Simulation summary

Crystal & System & Theory & Remark & Base-10 logarithm of the per-bond Eyring rate in s⁻¹ at 80 °C and an etchant concentration of 1 mol L⁻¹ \\
\hline
aqueous cleavage of the Si-O bond of Si(OH)3-OB(OH)3⁻ (a cluster model of borosilicate glass) by water (helped by NH3) & 3 further explicit waters, etchant at 1 mol/L, associative path & r2SCAN-D4/SMD//B3LYP-D4 & this method missed its lab check; the change with temperature is unreliable & 3.6 \\